Simulation summary

We ran AFQMC on cohesion (with the RPA's size correction) on tetragonal LiAlSe2O8 [P-4] and found that its AFQMC atomization energy per atom is 4.16 eV atom⁻¹ and its fraction of the cohesive energy due to electron correlation is 50 %.
We ran AFQMC on cohesion (with the RPA's size correction) on orthorhombic P2ON2F2 [Fdd2] and found that its AFQMC atomization energy per atom is 4.59 eV atom⁻¹ and its fraction of the cohesive energy due to electron correlation is 43 %.
When Ruddlesden-Popper ZrBa2O4 [I4/mmm] is calculated with AFQMC on cohesion (with the RPA's size correction), the AFQMC atomization energy per atom is 6.37 eV atom⁻¹ and the fraction of the cohesive energy due to electron correlation is 34 %.
We ran AFQMC on cohesion (with the RPA's size correction) on rhombohedral GaZnPS [R3m] and found that its AFQMC atomization energy per atom is 3.46 eV atom⁻¹ and its fraction of the cohesive energy due to electron correlation is 42 %.
When trigonal MgCaTe2 [P3m1] is calculated with AFQMC on cohesion (with the RPA's size correction), the AFQMC atomization energy per atom is 3.40 eV atom⁻¹ and the fraction of the cohesive energy due to electron correlation is 32 %.
When hexagonal BeScCF [P6_3mc] is calculated with AFQMC on cohesion (with the RPA's size correction), the AFQMC atomization energy per atom is 5.59 eV atom⁻¹ and the fraction of the cohesive energy due to electron correlation is 30 %.
When B5O3N3 [Ama2] is calculated with AFQMC on cohesion (with the RPA's size correction), the AFQMC atomization energy per atom is 6.68 eV atom⁻¹ and the fraction of the cohesive energy due to electron correlation is 26 %.
We ran AFQMC on cohesion (with the RPA's size correction) on tetragonal ScBN2 [I-42d] and found that its AFQMC atomization energy per atom is 6.12 eV atom⁻¹ and its fraction of the cohesive energy due to electron correlation is 38 %.
We ran AFQMC on cohesion (with the RPA's size correction) on ZrSn2O4 [I4/mmm] and found that its AFQMC atomization energy per atom is 5.74 eV atom⁻¹ and its fraction of the cohesive energy due to electron correlation is 40 %.
We ran AFQMC on cohesion (with the RPA's size correction) on SrAg2As2O7 [C2] and found that its AFQMC atomization energy per atom is 4.26 eV atom⁻¹ and its fraction of the cohesive energy due to electron correlation is 48 %.
We ran AFQMC on cohesion (with the RPA's size correction) on ZnGaON [Pmc21] and found that its AFQMC atomization energy per atom is 4.11 eV atom⁻¹ and its fraction of the cohesive energy due to electron correlation is 45 %.
We ran AFQMC on cohesion (with the RPA's size correction) on orthorhombic boron trioxide [Cmc2_1] and found that its AFQMC atomization energy per atom is 6.62 eV atom⁻¹ and its fraction of the cohesive energy due to electron correlation is 28 %. Experimentally, B2O3 (phase not stated) has a cohesive energy of 3145.7 kJ/mol (298.15 K, enthalpy of atomisation at 298 K).
When tetragonal strontium hexafluorotitanate [I4/m] is calculated with AFQMC on cohesion (with the RPA's size correction), the AFQMC atomization energy per atom is 5.26 eV atom⁻¹ and the fraction of the cohesive energy due to electron correlation is 28 %.
We ran AFQMC on cohesion (with the RPA's size correction) on monoclinic Li2B3O4N [Pm] and found that its AFQMC atomization energy per atom is 6.01 eV atom⁻¹ and its fraction of the cohesive energy due to electron correlation is 29 %.
When Al2GeS [I-42d] is calculated with AFQMC on cohesion (with the RPA's size correction), the AFQMC atomization energy per atom is 4.08 eV atom⁻¹ and the fraction of the cohesive energy due to electron correlation is 38 %.
When SrZrNSF [Pmmn] is calculated with AFQMC on cohesion (with the RPA's size correction), the AFQMC atomization energy per atom is 6.04 eV atom⁻¹ and the fraction of the cohesive energy due to electron correlation is 32 %.
When BaSe2S [P-421m] is calculated with AFQMC on cohesion (with the RPA's size correction), the AFQMC atomization energy per atom is 3.77 eV atom⁻¹ and the fraction of the cohesive energy due to electron correlation is 46 %.
We ran AFQMC on cohesion (with the RPA's size correction) on triclinic AlAu3O4 [P-1] and found that its AFQMC atomization energy per atom is 4.11 eV atom⁻¹ and its fraction of the cohesive energy due to electron correlation is 57 %.
When orthorhombic Pt3CaO6 [Cmmm] is calculated with AFQMC on cohesion (with the RPA's size correction), the AFQMC atomization energy per atom is 4.81 eV atom⁻¹ and the fraction of the cohesive energy due to electron correlation is 57 %.
We ran AFQMC on cohesion (with the RPA's size correction) on tetragonal LiKS [P4/nmm] and found that its AFQMC atomization energy per atom is 3.28 eV atom⁻¹ and its fraction of the cohesive energy due to electron correlation is 33 %.
When Zn3PoO6 [R3] is calculated with AFQMC on cohesion (with the RPA's size correction), the AFQMC atomization energy per atom is 3.53 eV atom⁻¹ and the fraction of the cohesive energy due to electron correlation is 57 %.
When beta-AlGaO3 is calculated with AFQMC on cohesion (with the RPA's size correction), the AFQMC atomization energy per atom is 5.69 eV atom⁻¹ and the fraction of the cohesive energy due to electron correlation is 33 %.
We ran AFQMC on cohesion (with the RPA's size correction) on YAlO3 [Imma] and found that its AFQMC atomization energy per atom is 6.90 eV atom⁻¹ and its fraction of the cohesive energy due to electron correlation is 29 %.
When wurtsalt ZnZrN2 [P3m1] is calculated with AFQMC on cohesion (with the RPA's size correction), the AFQMC atomization energy per atom is 5.44 eV atom⁻¹ and the fraction of the cohesive energy due to electron correlation is 44 %.
When triclinic Mo2ZnO7 [P1] is calculated with AFQMC on cohesion (with the RPA's size correction), the AFQMC atomization energy per atom is 5.20 eV atom⁻¹ and the fraction of the cohesive energy due to electron correlation is 59 %.
When tetragonal Li4TeO5 [I4/m] is calculated with AFQMC on cohesion (with the RPA's size correction), the AFQMC atomization energy per atom is 4.18 eV atom⁻¹ and the fraction of the cohesive energy due to electron correlation is 44 %.